1. cubic magnesium hexafluorozirconate, zirconium-site vanadium, 1 of 4 replaced: r2SCAN+rVV10 substitution energy 5.06 eV